At the transition-state theory on r2SCAN+rVV10 level, H2 adsorbed on amorphous HfO₂ with 6.7 OH·nm⁻² following the surface reaction O-H* + Ru(dmpd)2 → O-Ru(dmpd)* + Hdmpd (1.19 nm² cell, gas at 10 Pa) (remark: not checked against measurements; one patch of a glass that a learned potential made; the precursor's own reaction is doubtful) shows a log10 of the equilibrium fractional coverage by the intact molecule, ignoring reactions (250 °C) of -7.4.